[r²SCAN] La3Al2O7 (lanthanum aluminum oxide) in I4/mmm: spectral reflectance R(λ) at 450 nm = 14 %, spectral reflectance R(λ) at 550 nm = 10 %, spectral reflectance R(λ) at 633 nm = 12 %, spectral reflectance R(λ) at 650 nm = 13 %
[r2SCAN shifted to the HSE06 gap] KNa4BiO5 (potassium sodium bismuth oxide) in C2/m: static index of refraction (electronic only) = 1.83, ε_inf = 3.37, refractive index at a wavelength of 589 nm = 1.96, birefringence in the long-wavelength limit = 0.047, birefringence at 589 nm = 0.049, direct absorption edge (α = 1 μm⁻¹) = 2.55 eV
[r²SCAN] Pd3NiZrHf2As4 in Pm: shortest Ni–As bond length = 2.38 Å, shortest Pd–As bond length = 2.49 Å, shortest Hf–As bond length = 2.66 Å, shortest Zr–As bond length = 2.72 Å
[r2SCAN+U shifted to the HSE06 gap] BiSnMoO6 (bismuth tin molybdenum oxide) in P42nm: static index of refraction (electronic only) = 2.46, ε_inf = 6.06, refractive index at a wavelength of 589 nm = 2.92, birefringence in the long-wavelength limit = 0.010, birefringence at 589 nm = 0.256, direct absorption edge (α = 1 μm⁻¹) = 1.95 eV
[r²SCAN] ZrPd9Te2 (zirconium palladium telluride) in P4/mmm: g(EF) = 0.56 per eV per atom
[r2SCAN+rVV10] FeNb2Se6 (iron niobium selenide) in C2/m: K0 = 40 GPa
[r²SCAN] LiThAlSi2 in I-4m2: magnitude of the Th quadrupole coupling constant = 1689 MHz, maximum thorium nuclear quadrupole resonance (NQR) frequency = 507 MHz, Al-site Vzz = -0.13 ×10²¹ V/m², quadrupole asymmetry parameter for aluminum = 0.00, magnitude of the Al quadrupole coupling constant = 0.465 MHz, maximum aluminum nuclear quadrupole resonance (NQR) frequency = 0.139 MHz
[r²SCAN] intermetallic PtAgAu4 in Cmc21: Ag-site Vzz = -3.30 ×10²¹ V/m², quadrupole asymmetry parameter for silver = 0.63